Calculated properties

Ti2NbAu (P4/mmm)
functional: HSE06
D(E) averaged from about 0.2 eV below to about 0.2 eV above EF: 0.765 states/eV per atom
avg. Fermi velocity vF: 4.287 10⁵ m/s

CaPbCdO2Cl2 (Cm)
functional: r2SCAN
remark: doubtful
harmonic mean of the directional hole effective masses: 1.106 m_e

VCuAu2 (I-4m2)
functional: HSE06
remark: not the ground state; doubtful: the cell isn't fully relaxed
magnetic moment: 0.80 μ_B/atom

Sr2SnTe3Se (Ama2)
functional: GW (G0W0 from r2SCAN)
theoretical band gap: 2.46 eV

In3GaTe2Se2 (R3m)
functional: r2SCAN+D3(BJ)
a: 4.109 Å
unit-cell parameter c: 51.34 Å
theoretical density: 5.491 g/cm^3
average distance from each atom to its closest neighbor: 2.695 Å
shortest Se–neighbor distance in the first coordination shell: 2.574 Å
maximum first-shell bond length around selenium: 2.662 Å

LaBiIn2O6 (Imm2)
functional: optB88-vdW
average volume per atom: 14.7 Å³/atom

TaTiNb4Si4 (P4/m), +1% (001) biaxial strain, out-of-plane dimension fixed
functional: SevenNet-0 (machine-learned potential)
lowest zone-center optical phonon frequency (negative if imaginary): 64.44 cm⁻¹

IrAg5 (Cmmm)
functional: vdW-DF-cx
ΔHf: 0.27 eV/atom